compound, space group, functional, result, measured
Li7Mn2Fe7O16, P1, r2SCAN, largest atomic moment 3.84 μB; magnetisation 0.16 T; lead of parallel spins over the best other order -360 meV per magnetic atom, -
Mn2Ni2AuSn2, P-4m2, r2SCAN, formation energy -0.2 eV/atom, -
ReGe2, "C2/m, monoclinic", r2SCAN, volume 16 Å³/atom, -
NbMgLi3O5, "Cm, monoclinic", r2SCAN+U, magnetic moment 0.0 μB/atom, -
S4B2Br8, "C2/m, monoclinic", r2SCAN+D4, density 3.18 g/cm³, -
NiU2C3, "P4/nmm, tetragonal", r2SCAN, formation energy -0.2 eV/atom, -
calcite-type CoCO3, -, r2SCAN+rVV10, largest atomic moment 2.58 μB; magnetisation 0.00 T; lead of parallel spins over the best other order -10 meV per magnetic atom, "saturation magnetisation = 0.0603 T (in the basal plane, spontaneous weak ferromagnetic moment of canted antiferromagnet, not sublattice saturation)"
BiSrBaSbO6, "F-43m, cubic", DD-r2SCANH with spin-orbit coupling, excess of the least direct gap over the band gap by DD-r2SCANH 1.32 eV, -
SnAuLa, "P63mc, hexagonal", r2SCAN+rVV10, shear modulus 39 GPa; Young's modulus 101 GPa, -
EuAuGe, Imm2, PBE, largest atomic moment 6.78 μB; magnetisation 1.21 T; size of the spin polarisation at Fermi level 64 %; lead of parallel spins over the best other order 11 meV per magnetic atom, -
rock-salt KH, -, "diffusion Monte Carlo on cohesion (with LDA's fixed nodes, against r2SCAN)", correction by diffusion Monte Carlo to the cohesive energy 0.04 eV per atom, -
ordered Ba0.5Sr0.5ZrN2, "R-3m, rhombohedral", r2SCAN, density 6.31 g/cm³; energy above competing phases 98 meV/atom; cohesive energy 5.75 eV/atom, -
α-AlKH4, -, r2SCAN, formation energy -0.3 eV/atom, "formation enthalpy = -183.7 kJ/mol (single crystal, 298 K)"
CoTeS8, P1, PBE, formation energy -0.1 eV/atom, -
SiH4, "I-42m, tetragonal", r2SCAN+D4, density 0.83 g/cm³; energy above competing phases 2 meV/atom, -
MnNaSb, "P4/nmm, tetragonal", HSE06, largest atomic moment 4.42 μB; magnetisation 0.00 T; lead of parallel spins over the best other order -260 meV per magnetic atom, "ordered moment = 4.08 μB (PbFCl type, for Mn, extrapolated to 0 K)"